First-principles data

With PBEsol on HSE06 geometries, we obtain for substitutional Ni (Ni_C) in diamond (C) (charge 0, spin 1, about C3v symmetry, nucleus: C with 4 C at 1.53 to 1.55 Å, 3.85 Å from the atom with the most spin, mean of 3 alike) an A_iso(¹³C) of 7.02 MHz, an anisotropic ¹³C HFC A_aniso (A∥ = A_iso + 2A_aniso) of 1.19 MHz and a local spin population from Voronoi analysis of 0.017 electrons. With r2SCAN+rVV10, we obtain for layered hexagonal (held flat) GaN with Be on 8.33% of the cation sites and Hf on 8.33% of the cation sites (stress-free, one quasi-random Ga40Be4Hf4N48 cell) a V per cation of 22.33 Å3 and a c/a axial ratio of 1.440. With transition-state theory on rev-vdW-DF2 with r2SCAN+rVV10's prefactor, we obtain for a single Au adatom on a MoTe2 monolayer (remark: the same calculation in r2SCAN+rVV10 missed its lab check on barriers) a rate constant k_hop(25 °C) per path, easiest direction of 5.6e+09 s⁻¹, a rate constant k_hop(100 °C) per path, easiest direction of 1.7e+10 s⁻¹ and a rate constant k_hop(250 °C) per path, easiest direction of 6.3e+10 s⁻¹. With RPBE//rev-vdW-DF2, we obtain for the reaction CoCp2* → Co(Cp)* + (Cp)* on Co/Si-terminated CoSi(100) precovered with 6.4 Cl per nm² (1.56 nm² of surface per periodic cell) (remark: includes a transfer of charge that depends on the cell, and is probably overstated; DFT didn't follow the whole path) a reaction barrier measured from the adsorbed reactant of 3.10 eV. With PBEsol ΔSCF on r2SCAN+rVV10 geometries, we obtain for an F atom (bonded to C; one of 2 alike) of intact adsorbed CHF3 on clean β-Si3N4(0001) surface (areal coverage of 0.67 per square nanometer) (remark: its lab check passed, but had no case like this; the surface is metastable, as it has a lower form; at best metastable, as a reacted form is lower; less sure, as electrons probably drifted into a level that the hole pulls down) a F 1s core-level binding energy (CLBE, from the surface's pre-adsorption vacuum level, aligned to one measured peak) of 694.98 eV. Calculations on F at a subsurface interstitial site of Si-terminated PtSi(011) (axes b < a < c, weakest-bound atom of a 5.1 F atoms/nm² adlayer (4 per cell), rest left on the surface, most stable site 2.37–4.73 Å below the surface) with r2SCAN+rVV10 on rescaled rev-vdW-DF2 geometries (remark: the same calculation in rev-vdW-DF2 missed its lab check on pure metals) yield an E_rel with respect to F_ads of 4.05 eV. Calculations on a surface Co atom (bonded to 7 Si, and to Br and Ti of the adsorbate; 0.3 Å below the adsorbate-free surface's top heavy atom) beside reacted TiBr4 (split into Br3Ti (on Co and Si) and Br (on Co and Si)) on CoSi2(111) (bare, Si-Co-Si termination) (areal coverage of 0.91 per square nanometer) with r2SCAN ΔSCF on r2SCAN+rVV10 geometries (remark: its lab check passed, but had no case like this; other products may be lower) yield a Co 2p3/2 CLS relative to the substrate component of -0.09 eV, an initial-state term of ΔE_B(Co 2p3/2) relative to the substrate line of 0.14 eV and a final-state contribution to the Co 2p3/2 core-level shift relative to the substrate peak of -0.23 eV. Calculations on oxygen interstitial near the heterointerface of an amorphous HfO2 film on amorphous InGaZnO4 (in a-InGaZnO4, 1.6 Å from interface 1, bonded to 1 In, 1 O and 1 Zn for q = 0, to 1 Hf, 1 In and 1 Zn for q = -2) with TASK (remark: one site in one model; a metastable level in HSE06; the glass itself may hold the carrier; includes a wider rearrangement of the stack; not converged with the cell's size; the same calculation in HSE06 missed its lab check) yield an ε(-1/-2) − E_VBM, a-InGaZnO4 of 0.79 eV. Calculations on an O vacancy close to the interface of a HfO2/SiO2 gate stack on Si0.75Ge0.25(001) biaxially strained to match Si (2.5 Å from the upper (001) face of Si0.75Ge0.25, interface 1, into amorphous SiO2, 2 Si bonded) with hybrid DFT (HSE06) (remark: one site in one model) yield a net spin magnetic moment in charge state +2 of 0.00 μ_B and a shortest Si-Si distance across the vacancy in charge state +2 of 4.85 angstrom. With rev-vdW-DF2, we obtain for the band of the symmetric C-H stretch of CH3 bonded to O (one mode per cell) at the reacting site before the step OMe* + H* → MeOH (earlier: MeOH dissociates at a bond to H) on Rh(111) with no preadsorbed species (cell covering 1.0 square nanometres) (remark: such values missed their lab check in r2SCAN+rVV10) an ω_harm of 2917 cm⁻¹. With RPBE, we obtain for N at the Rh(111)/β-Si3N4(0001) coincidence interface (interfacial solute density of one atom per 1.56 nm², 25:3 surface cells in coincidence at 30°, Si3N4 side strained by 2% and 2%) (remark: the same calculation in r2SCAN missed its lab check; an idealized interface, with no sites tried inside the Si3N4; the fracture surfaces are metastable; includes a transfer of charge that parted faces wouldn't have) a change in ideal work of separation per segregant atom, Rice-Wang thermodynamic model, segregant on the Si3N4 fracture surface (negative if embrittling) of 0.52 eV. With HSE06 on r2SCAN+rVV10 geometries, we obtain for polar orthorhombic (Pca21) Hf0.5Zr0.5O2 with N on 3.12% of the anion sites and F on 3.12% of the anion sites (0 GPa, one Hf16Zr16O60N2F2 quasirandom supercell, spatially uniform +P to −P switching, cross-plane oxygen motion through Pbcm) (remark: not checked against measurements) an energy barrier to polarisation reversal, ΔE_b of 177.9 meV per formula unit. With r2SCAN+rVV10, we obtain for a shorted capacitor of wurtzite AlN (0001) between Pt(111) electrodes (8 cation planes thick, fcc Pt strained to fit the film, single domain, with 1/3 F added for each outermost cation at its top interface, at the top electrode) (remark: this method missed its lab check; an electrode reconstructed; an interface reacted; includes any change in the interface's bonding) a change in the interfacial barrier E_C − E_F on ferroelectric switching (P away from minus toward the electrode) of 0.20 eV and an effective electrode screening length (λ_eff) of 0.007 angstrom. Calculations on substitutional Zr on the Al site at the 1/2⟨110⟩ 60° dislocation in Al (Fm-3m, no. 225) (b = 1/2⟨110⟩, line direction ⟨110⟩, slip plane (111), defect spacing of 8.5 Å along the line) with DFT-PBEsol (remark: the same calculation in r2SCAN missed its lab check) yield an E_b to the dislocation, positive if attractive of 0.22 eV. Calculations on an O atom (bonded to 1 In and 3 Zn; 3.84 Å from the defect) at an O vacancy (charge +2; the missing O was bonded to 2 In and 2 Zn; nearest metals Zn at 2.0 Å, In at 2.4 Å, Zn at 2.6 Å, In at 2.9 Å and Zn at 3.3 Å) in a-InZnO (In:Zn = 1:5) with DFT (r2SCAN) (remark: such values missed their lab check; a learned potential made the glass) yield a ¹⁷O QCC (C_Q) of 2.53 MHz and a η (EFG) of 0.27. Calculations on a surface Pt atom (bonded to 9 Pt, and to Cl of the adsorbate; level with the adsorbate-free surface's top heavy atom; one of 4 alike) beside the adsorbed product of the step AlCl3 → AlCl2* + Cl* on bare (111)-oriented platinum surface (areal coverage of 0.94 per square nanometer) with PBEsol ΔSCF on r2SCAN+rVV10 geometries (remark: its lab check passed, but had no case like this; the program warned about the relaxation's electronic state; the product may have lower forms) yield a Pt 4f7/2 binding energy (referenced to the Fermi level, calibrated to one measured line) of 70.93 eV and a Pt 4f7/2 CLS relative to the substrate component of -0.13 eV.